Simulation summary

formula; system; method; remark; ²⁹Si a_iso [MHz]; anisotropic part b of the silicon-29 hyperfine interaction (where A∥ = a + 2b) [MHz]
zincblende SiC; O atom occupying a C lattice site (OC), 3C polytype, charge +1, spin 1/2, about Td symmetry, nucleus: Si with 4 C at 1.87 to 1.89 Å, 3.09 Å from the atom with the most spin, mean of 12 alike; PBEsol on HSE06 geometries; "the cell is far too small for this state; the isotropic part lacks core polarization"; -0.64; -0.63
α-quartz SiO2; C–Cu defect pair (C_O–Cu_i), charge 0, spin 1/2, about C1 symmetry, nucleus: Si with 3 O at 1.63 to 1.65 Å and 1 C at 1.76 Å, 1.76 Å from the atom with the most spin, mean of 2 alike; r2SCAN on HSE06 geometries; the isotropic part lacks core polarization; 38.4; -2.75
Si; Se substitutional (SeSi), charge +1, spin 1/2, about Td symmetry, nucleus: Si with 4 Si at 2.35 to 2.36 Å, 3.86 Å from the atom with the most spin, mean of 12 alike; PBEsol on HSE06 geometries; the isotropic part lacks core polarization; -2.81; -0.45
sinoite (Si2N2O); C–H defect pair (C_N–H_i), charge -1, spin 1/2, about C1 symmetry, nucleus: Si with 1 O at 1.64 Å, 2 N at 1.73 to 1.74 Å and 1 C at 1.77 Å, 2.21 Å from the atom with the most spin; DD-PBE0 on HSE06 geometries; "this charge is never the stable one; the isotropic part lacks core polarization"; -8.34; -2.28